{"formula": "interstitial C near SiO2 on the (0001) and (000-1) faces of 4H-SiC", "case": "6.1 Å into 4H-SiC from interface 2, C face (000-1) of 4H-SiC against SiO2, bonded to 1 C + 2 Si at charge +2 and to 4 Si at charge -2", "xc": "TASK", "remark": "one site in one model; a lower state of another sort isn't counted; the defect moves or rebonds away from this site; its depth differs with its charge; the same calculation in HSE06 missed its lab check", "disproportionation energy U_eff for 2 D^q → D^(q+1) + D^(q−1), q = -1 [eV]": -0.07}
{"formula": "gas-phase ligand exchange Ti(N(CH3)2)3Cp + AlCl3 → Ti(N(CH3)2)2CpCl + Al(N(CH3)2)Cl2", "xc": "transition-state theory with Eckart tunneling on PBE0-D3(BJ)//ωB97X-D3(BJ)", "remark": "not checked against measurements; in ωB97M-V at 300 °C it's limited by collisions, so only an upper bound; overstated, as the saddle lies below the reactants", "log10 of the high-pressure-limit rate constant (cm³ molecule⁻¹ s⁻¹) at 100 °C": -9.6, "log10 of the high-pressure-limit rate constant (cm³ molecule⁻¹ s⁻¹) at 200 °C": -9.6, "log10 of the high-pressure-limit rate constant (cm³ molecule⁻¹ s⁻¹) at 300 °C": -9.5, "log10 of the high-pressure-limit rate constant (cm³ molecule⁻¹ s⁻¹) at 400 °C": -9.5}